Calculated properties

At the PBE level, a (100)-oriented surface of Ni2Si in Pnma, orthorhombic (5.0 Å film) shows a work function of 4.78 eV. Experiment gives Ni2Si (Pnma) a work function of 4.94 eV.

According to PBEsol, a (101) film of MoCo (about 8 Å thick ({111} on the underlying cubic axes)) has a work function of 5.06 eV.

According to PW91, the (001) surface of InGaBi2 in P42/nmc (9.9 Å film) has a work function of 4.28 eV.

According to r2SCAN, the (110) surface of RuPtAuCu in Pmm2 (9.0 Å film) (remark: doubtful) has a work function of 5.23 eV.